Crystal & System & Theory & Remark & Result \\
\hline
amorphous Si₃N₄ with 4.3×10¹⁴ cm⁻² NH₂ and 4.3×10¹⁴ cm⁻² NH & reaction N-H* + RuO4 → N-RuO3(OH)*, surface cell area 1.16 nm², p = 10 Pa & transition-state theory on optB88-vdW//r2SCAN+rVV10 & r2SCAN+rVV10 missed its lab check on sticking probabilities; a lower path may exist; a spin crossing wasn't calculated; an electron probably moves on adsorption; its edge-sharing tetrahedra may be unusually reactive; its electronic state is in doubt; one patch of a glass that a learned potential made; the product can fall back, so it assumes a further step that takes 1 s; the slab has a lower form; with estimated vibrations & log10 of the net rate per site in s⁻¹, ignoring competing reactions (150 °C) -11.2; log10 of the net rate per site in s⁻¹, ignoring competing reactions (250 °C) -11.6; log10 of the net rate per site in s⁻¹, ignoring competing reactions (350 °C) -11.8; log10 of the net rate per site in s⁻¹, ignoring competing reactions (450 °C) -12.0 \\
amorphous Al₂O₃ with 7.2 OH/nm² & reaction O-H* + WCl5 → O-WCl4* + HCl at a full inhibitor layer of acetic acid (bound by AcOH + OH* → C2H3O2* + H2O; 5.4 per nm²), less one molecule per cell,, surface cell area 1.11 nm², p = 10 Pa & transition-state theory on HSE06-D3(BJ)//r2SCAN+rVV10 & not checked against measurements; from a constrained structure, not a true saddle; one patch of a glass that a learned potential made; the reference layer relaxed to a lower form; the slab has a lower form; with estimated vibrations & log10 of the net rate per site in s⁻¹, ignoring competing reactions (250 °C) -16.1; log10 of the net rate per site in s⁻¹, ignoring competing reactions (400 °C) -11.7; log10 of the net rate per site in s⁻¹, ignoring competing reactions (550 °C) -9.6 \\
amorphous SiO₂ with 4.1 OH/nm² & reaction O-H* + HfCp(NMe2)3 → O-Hf(C5H5)(NMe2)2* + HNMe2 (HfCp(NMe2)3 = (cyclopentadienyl)tris(dimethylamido)hafnium) at a full inhibitor layer of butyl(dimethylamino)dimethylsilane (bound by SiMe2(nBu)(NMe2) + H* → SiC6H15* + C2H7N; 2.1 per nm²), surface cell area 1.45 nm², p = 10 Pa & transition-state theory on optB88-vdW//r2SCAN+rVV10 & not checked against measurements; a spectator ligand has slipped on or left its metal; an unconfirmed saddle; one patch of a glass that a learned potential made; the separated products may be too high; the slab has a lower form; with estimated vibrations & log10 of the net rate per site in s⁻¹, ignoring competing reactions (150 °C) -3.9; log10 of the net rate per site in s⁻¹, ignoring competing reactions (250 °C) -4.0; log10 of the net rate per site in s⁻¹, ignoring competing reactions (350 °C) -4.1 \\
amorphous HfO₂ with 6.7 OH/nm² & reaction O-[C6H15Si]* + HfCp(NMe2)3 → O-Hf(C5H5)(NMe2)2* + [C6H15Si]NMe2 (HfCp(NMe2)3 = (cyclopentadienyl)tris(dimethylamido)hafnium) at a full inhibitor layer of butyl(dimethylamino)dimethylsilane (bound by SiMe2(nBu)(NMe2) + H* → SiC6H15* + C2H7N; 2.5 per nm²), surface cell area 1.19 nm², p = 10 Pa & transition-state theory on rev-vdW-DF2//r2SCAN+rVV10 & not checked against measurements; from a constrained structure, not a true saddle; one patch of a glass that a learned potential made; the final products' energy is unknown; with estimated vibrations & log10 of the net rate per site in s⁻¹, ignoring competing reactions (150 °C) -53.3; log10 of the net rate per site in s⁻¹, ignoring competing reactions (250 °C) -44.5; log10 of the net rate per site in s⁻¹, ignoring competing reactions (350 °C) -38.5 \\
pristine Ru(0001) & reaction EtSH → C2H5S* + H* (EtSH = ethanethiol), surface cell area 1.01 nm², p = 10 Pa & transition-state theory on rev-vdW-DF2//r2SCAN+rVV10 & this method missed its lab check on sticking probabilities & log10 of the net rate per site in s⁻¹, ignoring competing reactions (150 °C) 4.5; log10 of the net rate per site in s⁻¹, ignoring competing reactions (250 °C) 4.5; log10 of the net rate per site in s⁻¹, ignoring competing reactions (350 °C) 4.4; log10 of the net rate per site in s⁻¹, ignoring competing reactions (450 °C) 4.4 \\
pristine W(110) & reaction MoCl5 → MoCl4* + Cl* at a full inhibitor layer of 1,3-dimethylimidazol-2-ylidene (bound by IMe → C5H7N2* + ½ H2; 3.4 per nm²), less one molecule per cell,, surface cell area 1.48 nm², p = 10 Pa & transition-state theory on r2SCAN+rVV10 & not checked against measurements; an unconfirmed saddle; with estimated vibrations & log10 of the net rate per site in s⁻¹, ignoring competing reactions (250 °C) 4.1; log10 of the net rate per site in s⁻¹, ignoring competing reactions (400 °C) 4.1; log10 of the net rate per site in s⁻¹, ignoring competing reactions (550 °C) 4.0 \\
bare TiN(100) surface & reaction TiI4 → TiI3* + I*, surface cell area 1.16 nm², p = 10 Pa & transition-state theory on optB88-vdW//r2SCAN+rVV10 & r2SCAN+rVV10 missed its lab check on sticking probabilities; the product can fall back, so it assumes a further step that takes 1 s & log10 of the net rate per site in s⁻¹, ignoring competing reactions (150 °C) -7.1; log10 of the net rate per site in s⁻¹, ignoring competing reactions (250 °C) -5.6; log10 of the net rate per site in s⁻¹, ignoring competing reactions (350 °C) -4.6; log10 of the net rate per site in s⁻¹, ignoring competing reactions (450 °C) -3.8 \\